compound  case  functional  remark  result
amorphous SiO2 surface with an OH density of 4.1 nm⁻²  reaction O-[C3H9Si]* + HfCl4 → O-HfCl3* + [C3H9Si]Cl at a full inhibitor layer of (dimethylamino)trimethylsilane (bound by SiMe3(NMe2) + H* → SiC3H9* + C2H7N; 2.8 per nm²), less one molecule per cell,, A = 1.45 nm² per cell  r2SCAN+rVV10  one patch of a glass that a learned potential made; the slab has a lower form  Bader charge of the reacting O atom at the transition state -1.57 e; Bader charge of the reacting Si atom at the transition state 2.84 e; Bader charge of the reacting Hf atom at the transition state 2.55 e; Bader charge of the reacting Cl atom at the transition state -0.65 e
bare amorphous HfO2  etch step *Hf + *OH + HCl(g) → *Hf-Cl + H2O(g) (HCl turning OH into H2O; once the site has reacted with 1 HCl), 1.19 nm² cell  r2SCAN+rVV10  one patch of a glass that a learned potential made  Bader charge of the reacting O atom at the transition state -1.30 e; Bader charge of the reacting Cl atom at the transition state -0.58 e; Bader charge of the reacting H atom at the transition state 0.52 e